## Ca2LaIr (#62), (001) facet, slab thickness = 9.8 Å
HSE12s results
electronic DOS in a window of about ±0.2 eV centered on the Fermi energy: 0.607 states/eV per atom

## La6GaSb2 (#189)
r2SCAN+D3(BJ)-ATM+SOC results
electronic DOS in a window of about ±0.2 eV centered on the Fermi energy: 1.172 states/eV per atom

## Zr3Ga3Al (C2/m), (001) surface, 12.6 Å film
DFT (r2SCAN) results
electronic DOS in a window of about ±0.2 eV centered on the Fermi energy: 0.510 states/eV per atom

## CaPd2Sn, (100) slab, ~8 Å thick, indexed on the ordered crystal's axes, outermost Sn replaced by Ge
hybrid DFT (HSE06) results
electronic DOS in a window of about ±0.2 eV centered on the Fermi energy: 0.404 states/eV per atom